Calculations on Ca4AgZn (P4/mmm) with DFT-r2SCAN yield a ΔEf of -0.2 eV per atom.
With DFT-r2SCAN, we obtain for CaCoZn3 (Cmcm) a ΔEf of -0.1 eV per atom.
Calculations on Sc3HgO (Pm-3m) with DFT-r2SCAN yield a ΔEf of -1.6 eV per atom.
Calculations on Y6Ge2SbTe3 (C2/m) with r2SCAN+rVV10 yield a ΔEf of -1.5 eV per atom.
With DFT-r2SCAN, we obtain for Sr2InGa2 (C2/m) a ΔEf of -0.5 eV per atom.
Calculations on C2H12CuN8O8 (C2/c) with r2SCAN+rVV10 yield a ΔEf of -0.3 eV per atom.
Calculations on V6Ru5Ir (P2/m) with DFT-r2SCAN yield a ΔEf of -0.4 eV per atom.
Calculations on ScInMo2O8 (P-3m1) with r2SCAN+U yield a ΔEf of -2.3 eV per atom.